When Al3 Ir1 Ru4 Ti2 in P4mm is calculated with PBEsol, the cell volume per atom is 13.6 Å³ per atom. We ran PBEsol on ordered Hf₀.₅Zr₀.₅NbO₄ in Pmm2 (P = 7.5 GPa) and found that its cell volume per atom is 10.3 Å³ per atom.